DFT results

Formula, Symmetry, System, Functional, Remark, Result
Al₂SbAs, #115, -, DFT-PBEsol, -, lowest optical phonon at the zone centre (negative if imaginary) 73.58 cm⁻¹
ZrRu₃C, #221, under an applied pressure of 2 GPa, PBE+rVV10L, -, lowest optical phonon at the zone centre (negative if imaginary) 164.6 cm⁻¹
Cd₄HgS₅, #186, -, PBE+D3, -, theoretical smallest direct gap 0.674 eV
Sr4As2O, I4/mmm, -, MACE-MPA-0 (machine-learned potential), -, elastic constant C44 22.93 GPa; Poisson's ratio (Hill average) 0.251; longitudinal speed of sound in a polycrystal 4.442 km/s; transverse speed of sound in a polycrystal 2.560 km/s; elastic Debye temperature 279.1 K
CuMnSb, #119, +1.5% equibiaxial strain in (110), DFT-PBEsol, -, strain normal to the (110) plane -1.815 %
SnGe₂SiO₈, #44, under an applied pressure of 4 GPa, rigid-ion Morse (force field), -, volume 9.6 Å³/atom
CaPbTi2O6, Pmm2, on the lattice of SrPbTi2O6, DFT-PBE, doubtful, mean electron effective mass 1.00 m_e
ZrAuSiAs, #129, -, DFT-PBEsol, -, formation energy -0.56 eV/atom